DFT results

r2SCAN+rVV10 predicts that Ba2Sr2BiBr5 [Immm] has a magnetization M of 0.0 μ_B/atom.
DFT (r2SCAN) predicts that orthorhombic HfMn2Si2 [Pbcm] has a maximum local magnetic moment of 2.72 μ_B, a spontaneous magnetization of 0.00 T, an absolute spin polarisation at the Fermi level of 0.0 % and a ferromagnetic stabilization energy relative to the lowest competing magnetic order of -23 meV per magnetic atom.
r2SCAN+rVV10 predicts that rhombohedral NiMnS2 [R3m] has a maximum local magnetic moment of 3.93 μ_B, a spontaneous magnetization of 0.52 T and a ferromagnetic stabilization energy relative to the lowest competing magnetic order of 9 meV per magnetic atom.
r2SCAN, harmonic gives trigonal MgBe2N2 [P-3m1] a r2SCAN frequency of the lowest optical mode at Γ (negative values denote imaginary frequencies) of 329 cm⁻¹, a frequency of the top phonon branch at Γ at the r2SCAN level, ignoring LO-TO splitting of 812 cm⁻¹, a r2SCAN frequency of the softest cell-doubling mode (imaginary shown as negative) of 216 cm⁻¹, a largest imaginary phonon frequency (r2SCAN, given as negative, 0 if none) of 0 cm⁻¹, a r²SCAN maximum phonon frequency ω_max of 981 cm⁻¹ and an average phonon frequency (r2SCAN) of 562 cm⁻¹.